reaction MoH2Cp2* → MoH2(cyclo[CCHCHCHCH])(Cp)* + H* on Mo(110) precovered with 11.4 NH per nm², A = 1.75 nm²
functional: harmonic transition-state theory on optB88-vdW//rev-vdW-DF2
remark: the same calculation in rev-vdW-DF2 missed its lab check on clean surfaces' barriers; the layer rearranges into a higher form than its reference, and a lower one may exist; the barrier may be too low, as DFT didn't follow the whole path; may be too fast, as any rise to the separated fragments isn't counted
log10(reaction probability per collision from the gas) at 300 °C, site blocking by the layer ignored: -9.9